{"formula": "gaseous Fe(CO)3(thf)", "case": "name: tricarbonyl(tetrahydrofuran)iron", "xc": "ωB97X-D3(BJ)", "distance from central Fe to ligand C [Å]": 1.838, "distance from central Fe to ligand O [Å]": 2.064, "angle C-Fe-C [deg]": 99, "minimum C-Fe-O angle [deg]": 117, "largest C–Fe–O bond angle [deg]": 122}